First-principles data

DFT-HSE06 run on Ca2NiPdZn [Imm2, orthorhombic], +3% equibiaxial strain in (001) finished: atomic volume = 21 Å³ per atom
HSE06+D3 run on Br2Cl4PdSe2 [P-1, triclinic] finished: atomic volume = 30 Å³ per atom
PBEsol+D4 run on CsFH [C2/m, monoclinic] finished: atomic volume = 22 Å³ per atom
DFT-HSE06 run on Nb3Ru [C2/m, monoclinic] finished: atomic volume = 16 Å³ per atom